First-principles data

Cd2TeSe in #8, uniaxially strained by -1.5% along [010]; r2SCAN; cell parameter a 16.66 Å; lattice parameter b 4.433 Å; length of lattice vector c 7.805 Å; density 5.622 g cm⁻³; avg. NN distance r_NN 2.708 Å; d_min(Cd–first shell) 2.662 Å
HfZr3O8 in #38, (001)-plane biaxial strain: -1%; r2SCAN; cell parameter a 3.557 Å; lattice parameter b 7.112 Å; length of lattice vector c 10.47 Å; density 7.272 g cm⁻³; avg. NN distance r_NN 2.058 Å; d_min(Zr–first shell) 2.061 Å
Sb4Se3Te3 in #31, (010)-plane biaxial strain: +1%; PBE+D3(BJ); cell parameter a 4.155 Å; lattice parameter b 11.99 Å; length of lattice vector c 11.70 Å; density 6.308 g cm⁻³; avg. NN distance r_NN 2.787 Å; d_min(Sb–first shell) 2.637 Å
InAl5N3As3 in #156, under an applied pressure of 2 GPa; PBE+D3(BJ); cell parameter a 3.239 Å; length of lattice vector c 20.97 Å; density 4.502 g cm⁻³; avg. NN distance r_NN 2.079 Å; d_min(Al–first shell) 1.840 Å; first-shell Al bond distance (max.) 1.980 Å
chalcopyrite ZnGeP2 in #122, (001)-plane biaxial strain: -2%; r2SCAN; cell parameter a 5.333 Å; length of lattice vector c 10.92 Å; density 4.278 g cm⁻³; avg. NN distance r_NN 2.323 Å; d_min(P–first shell) 2.319 Å; first-shell P bond distance (max.) 2.336 Å [measured: unstrained ZnGeP2 (chalcopyrite, I-42d): a = 5.46, c = 10.76 Å, density 4.17 g/cm³]
Ag2Sn3 in #164; PBE; cell parameter a 4.666 Å; length of lattice vector c 6.698 Å; density 7.520 g cm⁻³; avg. NN distance r_NN 2.917 Å; d_min(Sn–first shell) 2.899 Å; first-shell Sn bond distance (max.) 3.654 Å
LuMn4Si2 in #136; PBE; cell parameter a 6.875 Å; length of lattice vector c 3.906 Å
Pt2GeSi in #26; PBE; cell parameter a 3.687 Å; lattice parameter b 6.114 Å; length of lattice vector c 5.738 Å; density 12.61 g cm⁻³; avg. NN distance r_NN 2.455 Å; d_min(Pt–first shell) 2.413 Å
SnAsGe2 in Pmm2, at 4 GPa; PBEsol; cell parameter a 5.277 Å; lattice parameter b 5.301 Å; length of lattice vector c 2.838 Å; density 7.089 g cm⁻³; avg. NN distance r_NN 2.714 Å; d_min(Ge–first shell) 2.691 Å
Pt4SiGe3 in #6; r2SCAN; cell parameter a 5.746 Å; lattice parameter b 3.675 Å; length of lattice vector c 6.103 Å; density 13.22 g cm⁻³; avg. NN distance r_NN 2.462 Å; interaxial angle β in the conventional cell 90.16 °
MnCl2 in #12; rVV10; cell parameter a 6.382 Å; lattice parameter b 3.693 Å; length of lattice vector c 6.156 Å; density 3.070 g cm⁻³; avg. NN distance r_NN 2.548 Å; interaxial angle β in the conventional cell 110.3 ° [measured: MnCl2 (scacchite, R-3m): density 2.98 g/cm³ (specific gravity)]
TaW2Mo2 in C2/m, +1.6% biaxial strain in the (001) plane; r2SCAN; cell parameter a 13.36 Å; lattice parameter b 4.565 Å; length of lattice vector c 2.731 Å; density 14.92 g cm⁻³; avg. NN distance r_NN 2.731 Å; d_min(Mo–first shell) 2.731 Å
NaCd in #59, uniaxially strained by -1.2% along [100]; PBEsol; cell parameter a 3.100 Å; lattice parameter b 5.167 Å; length of lattice vector c 5.968 Å; density 4.704 g cm⁻³; avg. NN distance r_NN 3.100 Å; d_min(Na–first shell) 3.100 Å
GdCo12Cu in #226; PBE+U; cell parameter a 11.20 Å
1T-VTe2 in #164; PBE+D3(BJ); cell parameter a 3.571 Å; length of lattice vector c 6.329 Å; density 7.274 g cm⁻³; avg. NN distance r_NN 2.673 Å; d_min(Te–first shell) 2.673 Å; first-shell Te bond distance (max.) 2.673 Å [measured: a = 3.689, c = 6.405 Å (CdI2 type)]
antiperovskite Fe3NiN, under an applied pressure of 4.5 GPa; PBEsol; cell parameter a 3.669 Å; density 8.077 g cm⁻³; avg. NN distance r_NN 1.986 Å; d_min(N–first shell) 1.835 Å; first-shell N bond distance (max.) 1.835 Å; volumetric strain -3.736 % [measured: Fe3NiN (cubic antiperovskite, Pm-3m) at ambient pressure: a = 3.79 Å]